First-principles data

compound	space group	theory	result
K2GaP2 (potassium gallium phosphide)	P2_1/c	r²SCAN+rVV10	mean Bader basin volume (K) 22.7 Å³; mean Bader basin volume (Ga) 20.2 Å³; mean Bader basin volume (P) 37.6 Å³
intermetallic Hf2TiAl	Pmma	r2SCAN meta-GGA	mean Bader basin volume (Hf) 19.6 Å³; mean Bader basin volume (Ti) 18.5 Å³; mean Bader basin volume (Al) 19.8 Å³
C12H14N2O8S2	P2_1/c	r²SCAN+rVV10	mean Bader basin volume (C) 10.2 Å³; mean Bader basin volume (H) 5.4 Å³; mean Bader basin volume (O) 16.4 Å³; mean Bader basin volume (N) 11.2 Å³; mean Bader basin volume (S) 3.9 Å³
AgVO2(SeO3)	Pbcm	r2SCAN meta-GGA	mean Bader basin volume (Ag) 18.7 Å³; mean Bader basin volume (V) 6.7 Å³; mean Bader basin volume (Se) 15.1 Å³; mean Bader basin volume (O) 13.7 Å³
ZrTa3	Cmmm	r2SCAN meta-GGA	mean Bader basin volume (Zr) 17.8 Å³; mean Bader basin volume (Ta) 19.5 Å³
RbNaCdCl4 (rubidium sodium cadmium chloride)	P2_1/m	r²SCAN+rVV10	mean Bader basin volume (Rb) 28.6 Å³; mean Bader basin volume (Na) 10.1 Å³; mean Bader basin volume (Cd) 18.7 Å³; mean Bader basin volume (Cl) 35.4 Å³
PrOs4B4	P42/n	r2SCAN meta-GGA	mean Bader basin volume (Pr) 18.4 Å³; mean Bader basin volume (Os) 16.4 Å³; mean Bader basin volume (B) 7.9 Å³
La2Cu3InGe4 (lanthanum copper indium germanide)	P-4m2	r2SCAN meta-GGA	mean Bader basin volume (La) 22.1 Å³; mean Bader basin volume (Cu) 15.2 Å³; mean Bader basin volume (In) 20.2 Å³; mean Bader basin volume (Ge) 21.0 Å³
Ba3Pd	Imm2	r²SCAN+rVV10	mean Bader basin volume (Ba) 47.8 Å³; mean Bader basin volume (Pd) 46.5 Å³
C15H11Cl2NO2	P-1	r²SCAN+rVV10	mean Bader basin volume (C) 9.9 Å³; mean Bader basin volume (H) 5.9 Å³; mean Bader basin volume (O) 17.7 Å³; mean Bader basin volume (N) 13.6 Å³; mean Bader basin volume (Cl) 28.8 Å³
Ta2Mn4Al3C3 (tantalum manganese aluminum carbide)	C2/c	r2SCAN meta-GGA	mean Bader basin volume (Ta) 14.5 Å³; mean Bader basin volume (Mn) 12.3 Å³; mean Bader basin volume (Al) 11.7 Å³; mean Bader basin volume (C) 9.8 Å³
Hf3Pd4	R-3	r2SCAN meta-GGA	mean Bader basin volume (Hf) 13.5 Å³; mean Bader basin volume (Pd) 20.7 Å³